Computed values

Within PET-OMAD-S (machine-learned potential), Cd₄S₂SeTe (#115) is found to have a bulk elastic modulus of 52 GPa.
Within DFT (r2SCAN), Hf₂CrMn₃ (#166) (+2.4% equibiaxial strain in (10-10)) (remark: doubtful) is found to have a calculated band gap of 0.00 eV.
Within HSE06+D3, Mg₂Al₂Se₅ (#164) (+4.5% shear, axes [1-100] and [0001]) is found to have a calculated band gap of 2.19 eV.
FeZn₂Ag (#123) was studied in DFT (PBEsol), where its element-resolved orbital moment for the most magnetic element equals 0.061 μB.
Al₂Ge₂O₇ (#96) was studied in DFT (r2SCAN), where its lowest optical phonon frequency at Γ (imaginary shown as negative) equals -162.5 cm^-1, its mean high-frequency relative permittivity equals 3.264, its orientationally averaged refractive index in the long-wavelength limit equals 1.806 and its birefringence n_∥ − n_⊥ relative to the optic axis equals 0.017.
Within Stillinger-Weber (force field), Cd2Zn3Se5 (I-4m2) (+3.6% biaxial strain in the (001) plane) is found to have a total energy per atom referenced to zero strain of 19.76 meV per atom and an average in-plane normal stress (+ tensile, − compressive) of 3.435 GPa.
NaCaIrH₆ (#129) (+1.6% equibiaxial strain in (001)) was studied in hybrid DFT (HSE06), where its lattice parameter a equals 5.226 Å, its unit-cell parameter c equals 7.188 Å, its theoretical density equals 4.421 g/cm3, its nearest-neighbor distance averaged over all atoms equals 1.871 Å, its shortest center-to-vertex distance in the Ca coordination polyhedron equals 2.528 Å and its longest Ca–X distance (X = first-shell neighbor) equals 2.613 Å.
Within TM, Ca3Au2AgTl3 (P-62m) (+1.5% biaxial strain in the (0001) plane) (remark: doubtful) is found to have a mean density of states in a window of roughly ±0.2 eV centred on E_F of 0.542 states/eV per atom.
Within DFT (PBEsol), CaN₆ (#70) is found to have a CBM effective mass of 0.80 m₀.
Cd₆S₅Te (#146) (uniaxial [1-100] strain of +1%) was studied in EV93, where its CBM effective mass equals 0.17 m₀.
Within DFT-LDA, KRhF₆ (#148) (-1% equibiaxial strain in (10-10)) is found to have a mean density of states in a window of roughly ±0.2 eV centred on E_F of 0.778 states/eV per atom, a spin polarisation near the Fermi level of -99.42 % and a largest single-site spin moment (m_max) of 1.101 μB.
Within DFT (r2SCAN), Ba₅Ga₅Sn (#187) is found to have a mean density of states in a window of roughly ±0.4 eV centred on E_F of 0.355 states/eV per atom.